Calculated properties

compound, case, functional, remark, result
"dissociation of adsorbed Si3H8 into adsorbed SiH3SiH2SiH2 and H on Br-covered, Si-terminated tetragonal MoSi2(112) (6.5 Br nm⁻²)", 1.24 nm² cell, RPBE//rev-vdW-DF2, "the layer has a lower arrangement that the search missed; the surface itself rearranges; the layer rearranges into a higher form than its reference, and a lower one may exist; it binds differently on the clean surface", "energy of the transition state less that on the clean surface, both relative to the gas 1.37 eV"
bulk diffusion of P in Mo, -, DFT (PBEsol), the same calculation in r2SCAN missed its lab check, activation energy including any defect formation 3.91 eV
decomposition of adsorbed Al(N(CH3)2)2 to Al(N(CH3)2)* + N(CH3)2* on the Al-terminated NiAl(100) slab, -, rev-vdW-DF2, -, Al-N distance in the transition state (breaking bond) 2.85 Å; magnitude of the transition state's imaginary frequency (rigid slab) 155 cm-1; net Bader charge on the adsorbate in the transition state -1.27 e; zero-point correction to the forward barrier -0.08 eV
Rh in place of one Si atom 2.1 Å below the Ru/Si-terminated CsCl-type RuSi(110) surface, -, r2SCAN+rVV10 on rescaled rev-vdW-DF2 geometries, the same calculation in rev-vdW-DF2 missed its lab check on pure metals, "substitution energy (Rh taken from solid Rh, Si returned to solid Si) 2.12 eV; segregation energy (from the like site 4.2 Å deep, negative if this site is favored) -0.20 eV"